Calculated properties

Compound  Space group  Theory  Mean Bader basin volume V_Bader of Ca [Å3]  Mean Bader basin volume V_Bader of Y [Å3]  Mean Bader basin volume V_Bader of S [Å3]
CaY2S4  Pnma, orthorhombic  r2SCAN  14.2  14.4  30.8